First-principles data

compound  system  functional  minimum interatomic distance between Hf of the adsorbed molecule and N of the substrate surface [Å]  net Bader charge of the adsorbed molecule [e]
β-Si₃N₄(0001) slab with coverages of 6.0 nm⁻² for Si-H and 6.0 nm⁻² for NH  tetrakis(dimethylamido)hafnium adsorbed, 1.50 nm² of surface per supercell  r2SCAN+rVV10  3.13  0.01